orthorhombic HfO2 (hafnium dioxide) (Pca2_1), La dopant on a Hf site adjacent to a Mg dopant on a Hf site (La_{Hf}–Mg_{Hf}), charge 0, spin 1/2, about C1 symmetry, nucleus: Hf with 7 O at 2.05 to 2.22 Å, 2.17 Å from the atom with the most spin by HSE (remark: the electron may be partly the host's own; the isotropic part lacks core polarization) => principal ¹⁷⁷Hf hyperfine value (smallest in size) -15.8 MHz, principal ¹⁷⁷Hf hyperfine value (middle in size) -17.1 MHz, principal ¹⁷⁷Hf hyperfine value (largest in size) -17.4 MHz